First-principles data

| crystal | symmetry | case | method | remark | calculated bandgap [eV] | observed |
|---|---|---|---|---|---|---|
| ZnCu2Al2Te6 | P1 | - | TM | - | 0.00 | - |
| tetragonal Cs₂N₃I | P4/mbm, no. 127 | - | LDA | - | 3.94 | - |
| cubic Sn₃HgS₄ | P-43m, no. 215 | - | HSE06 | doubtful: so small a gap may close between the k-points | 0.06 | - |
| hexagonal RbPbP | P6₃mc, no. 186 | lattice fixed to that of RbPbAs | GW (G₀W₀@PBE) | doubtful: the step to a band edge, which was taken from another method's bands, may not hold here | 0.61 | - |
| Mn4Pt2CuAg | C222 | - | HSE06 | - | 0.00 | - |
| TiW2Mo4Al | R3m | +2% uniaxial strain along [0001] | PBEsol | - | 0.00 | - |
| trigonal PbH₂S₂ | P-3m1, no. 164 | - | HSE06 | - | 1.93 | - |
| monoclinic LaCoNiGa₅ | C2/c, no. 15 | - | r2SCAN+rVV10 | - | 0.00 | - |
| tetragonal LaIrAs | I4₁md, no. 109 | - | v2-sregTM | - | 0.00 | band gap 0 eV (a metal, no gap) |
| chalcopyrite silver aluminum selenide | I-42d, no. 122 | +1.6% uniaxial deformation along [110], cell otherwise fixed | HSE06 | - | 2.31 | unstrained AgAlSe2 (chalcopyrite, I-42d): band gap 2.55 eV |
| hexagonal La₂Pt₈NiPd | P6/mmm, no. 191 | - | HSEsol | - | 0.00 | - |
| downeyite (selenium dioxide) | - | - | DD-RSH-CAM | - | 6.38 | - |